First-principles data

[transition-state theory on optB88-vdW//r2SCAN+rVV10] methylated a-SiO₂ slab modeling SiOCH, bearing 2.8 Si-CH₃ groups and 1.4 OH groups per nm², reaction O-H* + RuCpEt(CO)2 → O-RuEt(CO)2* + CpH (RuCpEt(CO)2 = dicarbonyl(cyclopentadienyl)(ethyl)ruthenium) at a full inhibitor layer of (dimethylamino)trimethylsilane (bound by SiMe3(NMe2) + H* → SiC3H9* + C2H7N; 0.7 per nm²), 1.45 nm² cell, gas at 10 Pa (remark: not checked against measurements; one patch of a glass that a learned potential made; the slab may have a lower form; with estimated vibrations): log10 of the site-normalized net reaction rate in s⁻¹ at 150 °C, with competing channels neglected = -10.9, log10 of the site-normalized net reaction rate in s⁻¹ at 250 °C, with competing channels neglected = -8.5, log10 of the site-normalized net reaction rate in s⁻¹ at 350 °C, with competing channels neglected = -7.3
[transition-state theory on optB88-vdW//r2SCAN+rVV10] pristine W(110), reaction HfCl4 → HfCl3* + Cl* at a full inhibitor layer of trimethoxy(propyl)silane (bound by Si(nPr)(OMe)3 → SiC5H13O2* + CH2O* + ½ H2; 2.0 per nm²), less one molecule per cell,, 1.48 nm² cell, gas at 10 Pa (remark: not checked against measurements; the product can fall back, so it assumes a further step that takes 1 s; the reference layer relaxed to a lower form; with estimated vibrations): log10 of the site-normalized net reaction rate in s⁻¹ at 150 °C, with competing channels neglected = 3.9, log10 of the site-normalized net reaction rate in s⁻¹ at 250 °C, with competing channels neglected = 3.4, log10 of the site-normalized net reaction rate in s⁻¹ at 350 °C, with competing channels neglected = 3.0
[transition-state theory on rev-vdW-DF2//r2SCAN+rVV10] amorphous Al₂O₃ with 7.2 OH/nm², reaction O-H* + Hf(NMe2)4 → O-Hf(NMe2)3* + HNMe2 (Hf(NMe2)4 = tetrakis(dimethylamido)hafnium) at a full inhibitor layer of ethanol (bound by EtOH + OH* → C2H5O* + H2O; 5.4 per nm²), 1.11 nm² cell, gas at 10 Pa (remark: not checked against measurements; a surface atom is drawn up, over an unknown barrier; from a constrained structure, not a true saddle; one patch of a glass that a learned potential made; the slab has a lower form; the top may be a constrained point on the way into the layer; with estimated vibrations): log10 of the site-normalized net reaction rate in s⁻¹ at 150 °C, with competing channels neglected = -15.8, log10 of the site-normalized net reaction rate in s⁻¹ at 250 °C, with competing channels neglected = -13.9, log10 of the site-normalized net reaction rate in s⁻¹ at 350 °C, with competing channels neglected = -12.5
[transition-state theory on optB88-vdW//r2SCAN+rVV10] pristine Ru(0001), reaction MoO2Cl2 → MoO2Cl* + Cl* at a full inhibitor layer of 3-hexyne (bound by hexyne → C6H9* + ½ H2; 3.2 per nm²), less one molecule per cell,, 1.57 nm² cell, gas at 10 Pa (remark: not checked against measurements; from a constrained structure, not a true saddle; the top may be a constrained point on the way into the layer; with estimated vibrations): log10 of the site-normalized net reaction rate in s⁻¹ at 250 °C, with competing channels neglected = 2.9, log10 of the site-normalized net reaction rate in s⁻¹ at 400 °C, with competing channels neglected = 2.1, log10 of the site-normalized net reaction rate in s⁻¹ at 550 °C, with competing channels neglected = -0.4
[transition-state theory on rev-vdW-DF2//r2SCAN+rVV10] Si0.5Ge0.5(100)-(2×1), with one H on each dimer atom, reaction Ge-H* + PCl3 → Ge-Cl* + PHCl2, 1.22 nm² cell, gas at 10 Pa (remark: this method missed its lab check on sticking probabilities; a lower path may exist; one random arrangement of the alloy): log10 of the site-normalized net reaction rate in s⁻¹ at 150 °C, with competing channels neglected = -9.5, log10 of the site-normalized net reaction rate in s⁻¹ at 250 °C, with competing channels neglected = -7.7, log10 of the site-normalized net reaction rate in s⁻¹ at 350 °C, with competing channels neglected = -6.4, log10 of the site-normalized net reaction rate in s⁻¹ at 450 °C, with competing channels neglected = -5.4
[transition-state theory on optB88-vdW//r2SCAN+rVV10] amorphous HfO₂ with 6.7 OH/nm², reaction butanal → C4H7O* + H* (as an enolate), 1.19 nm² cell, gas at 10 Pa (remark: r2SCAN+rVV10 missed its lab check on sticking probabilities; a by-product's leaving isn't counted; one patch of a glass that a learned potential made; the product can fall back, so it assumes a further step that takes 1 s): log10 of the site-normalized net reaction rate in s⁻¹ at 150 °C, with competing channels neglected = -3.6, log10 of the site-normalized net reaction rate in s⁻¹ at 250 °C, with competing channels neglected = -5.3, log10 of the site-normalized net reaction rate in s⁻¹ at 350 °C, with competing channels neglected = -6.6, log10 of the site-normalized net reaction rate in s⁻¹ at 450 °C, with competing channels neglected = -7.5
[transition-state theory on rev-vdW-DF2//r2SCAN+rVV10] bare Mo(110), reaction GaMe3 → GaMe2* + Me* (GaMe3 = trimethylgallium) at a full inhibitor layer of (dimethylamino)trimethylsilane (bound by SiMe3(NMe2) → SiC5H14N* + ½ H2; 2.0 per nm²), less one molecule per cell,, 1.54 nm² cell, gas at 10 Pa (remark: not checked against measurements; from a constrained structure, not a true saddle; the true top may be higher; with estimated vibrations): log10 of the site-normalized net reaction rate in s⁻¹ at 150 °C, with competing channels neglected = 4.4, log10 of the site-normalized net reaction rate in s⁻¹ at 250 °C, with competing channels neglected = 4.3, log10 of the site-normalized net reaction rate in s⁻¹ at 350 °C, with competing channels neglected = 4.3
[transition-state theory on r2SCAN+rVV10] pristine Cu(111), reaction triazole → C2H2N3* + H* (by N-H scission; triazole = 1,2,4-triazole), 0.88 nm² cell, gas at 10 Pa (remark: this method missed its lab check on sticking probabilities; assumes that the H is carried off): log10 of the site-normalized net reaction rate in s⁻¹ at 150 °C, with competing channels neglected = 1.7, log10 of the site-normalized net reaction rate in s⁻¹ at 250 °C, with competing channels neglected = 1.5, log10 of the site-normalized net reaction rate in s⁻¹ at 350 °C, with competing channels neglected = 1.4, log10 of the site-normalized net reaction rate in s⁻¹ at 450 °C, with competing channels neglected = 1.4